Formula & Symmetry & System & Method & Result \\
\hline
Ba3Mn2As2Te2 & R-3m & (10-17) surface & r²SCAN+rVV10 & ionization potential 3.79 eV \\
CuCo₂Se₃ & C2/m & - & r²SCAN+rVV10 & formation energy -0.23 eV/atom \\
Zn₂SiO₃Se & Pbcm & - & r²SCAN+rVV10 & formation energy -1.94 eV/atom \\
YSiB₂O₅N & P-1 & - & DFT (r2SCAN) & shear modulus 148 GPa; Young's modulus 363 GPa \\
Ba₂FeN & I4/mcm & - & DFT (r2SCAN) & formation energy -0.39 eV/atom \\
CsSbTe₂ & R-3m & - & G0W0@r²SCAN (with r²SCAN's spin-orbit coupling added) & computed least direct gap by G0W0 with spin-orbit coupling 1.54 eV; computed excess of the least direct gap over the band gap by G0W0 with spin-orbit coupling 0.42 eV \\
cubic sodium selenoantimonate & - & (321)-oriented surface & r²SCAN+rVV10 & surface energy 0.45 J/m2 \\
Lu2VO5 & Pnma & - & r²SCAN+U & formation energy -3.44 eV/atom \\